Calculated properties

Compound  Space group  Method  Ratio of the two largest principal plasma energies (smaller/larger)  Fraction of incident solar radiation absorbed by a flat surface [%]  Daylight transmittance at a film thickness of 10 nm [%]  −Re(ε)/Im(ε) at a wavelength of 350 nm  350 nm reflectivity [%]  Reflectivity difference ΔR between polarisations at λ = 350 nm [points]
rhombohedral In2Pb2Bi2Te  R-3m  r2SCAN  1  28  11  2.14  79  0